First-principles data

crystal; symmetry; case; functional; density of states within about 0.2 eV of the Fermi level [states/eV per atom]
PtCoOSe(11-20); #160; 7.9 Å thick film; PBE; 0.657